Computed values

| formula | symmetry | case | theory | remark | Voronoi spin population of the atom [electrons] |
|---|---|---|---|---|---|
| diamond cubic Si | Fd-3m | Ge on Si's site next to N on Si's site, charge 0, spin 1/2, about C3v symmetry, nucleus: Si with 4 Si at 2.34 to 2.36 Å, 3.84 Å from the atom with the most spin, mean of 6 alike | hybrid DFT (HSE06) | sensitive to the k-mesh | 0.002 |
| α-quartz O2Si | - | Si-site Sb (SbSi), charge 0, spin 1/2, about C1 symmetry, nucleus: Si with 4 O at 1.61 to 1.62 Å, 3.34 Å from the atom with the most spin | DD-PBE0 on HSE06 geometries | - | 0.003 |
| 4H-CSi | P63mc | P–H defect pair (P_C–H_i), 4H polytype, charge +1, spin 1/2, on the hexagonal site of C, about Cs symmetry, nucleus: Si with 3 C at 1.85 to 1.86 Å and 1 P at 2.18 Å, 3.88 Å from the atom with the most spin | r2SCAN on HSE06 geometries | this charge is never the stable one | 0.099 |
| m-HfO2 | - | Hf-site Cu (CuHf), charge +1, spin 1, about C1 symmetry, nucleus: Hf with 7 O at 2.03 to 2.32 Å, 2.32 Å from the atom with the most spin | PBEsol on HSE06 geometries | a lower, rearranged state exists; the ground state is unsure | -0.013 |
| beta-N4Si3 | - | P–vacancy defect pair (PSi–VN), charge +1, spin 1/2, on the N site with 3 Si at a mean 1.74 Å, about C1 symmetry, nucleus: Si with 3 N at 1.72 to 1.75 Å, 3.1 Å from the atom with the most spin | DD-PBE0 on HSE06 geometries | this charge is never the stable one | 0.142 |